DFT results

At the HSE06+SOC level, TiBa₂Se₂S₂ (I4/mmm, no. 139) shows a undoped Seebeck coefficient with scattering by density of states (300 K) of -247 μV/K, a undoped Seebeck coefficient with scattering by density of states (600 K) of -261 μV/K and a undoped Seebeck coefficient with scattering by density of states (900 K) of -240 μV/K. At the r2SCAN+SOC level, n-type conduction in Ga₇Ni₃ (Im3̄m, no. 229) (remark: The undoped crystal's own electrons and holes change the coefficient by 10 μV/K or more up to 10²¹ per cm³ at 300 K, up to 10²¹ at 600 K and up to 10²¹ at 900 K, and the second set's often at heavier doping and lower temperature too. Those values hang on the overlap, and on giving electrons and holes the same relaxation time. HSE06 gives these bands no gap) shows a Seebeck coefficient at 600 K (doping 1e+18 per cm³) of -7 μV/K, a Seebeck coefficient at 600 K (doping 1e+19 per cm³) of -7 μV/K, a Seebeck coefficient at 600 K (doping 1e+20 per cm³) of -7 μV/K and a Seebeck coefficient at 600 K (doping 1e+21 per cm³) of -5 μV/K.